DFT results

crystal; case; method; remark; specific surface energy (mean of both faces, relative to the crystal and free NH3 and H2O at 0 K) [J/m^2]; excess energy over the bulk monoclinic (P21/c) polymorph and free NH3 and H2O molecules at 0 K [meV per cation]; ΔE_rxn for the bare film reacting with NH3 to release H2O, per 3 O exchanged for 2 N (negative = exothermic) [eV]; shift in bulk-based ionization potential from the bare-slab value (averaged over both surfaces) [eV]
free-standing Hf0.5Zr0.5O2 slab (parent phase: monoclinic P21/c, orientation: (011), cation layers: 8); 38 Å² surface cell with 1 × (3 O replaced with 2 N) on top and the same number on the bottom, alternating planes of Hf and Zr; one-shot HSE06 on r²SCAN+rVV10 orbitals and geometries; not checked against measurements; 3.4; 1001.4; 4.382; -0.97